First-principles data

Compound; System; Method; Remark; Cation layer 1–2 spacing change vs. bulk (layer 1 on the higher-E_vac side) [%]; Cation layer 2–3 spacing change vs. bulk (layer 1 on the higher-E_vac side) [%]; Cation layer 3–4 spacing change vs. bulk (layer 1 on the higher-E_vac side) [%]; Cation layer 4–5 spacing change vs. bulk (layer 1 on the higher-E_vac side) [%]; Cation layer 5–6 spacing change vs. bulk (layer 1 on the higher-E_vac side) [%]
free-standing (010) slab of antipolar orthorhombic (Pbca) Hf₀.₅Zr₀.₅O₂ with 6 cation layers; indexed using lattice parameters 10.0, 5.2 and 5.1 Å, alternating planes of hafnium and zirconium, uptake of 2 HF per 51 Å² cell on each face; r2SCAN+rVV10; "not checked against measurements; sensitive to the arrangement of H"; -1.3; 0.4; -0.2; 0.3; -1.1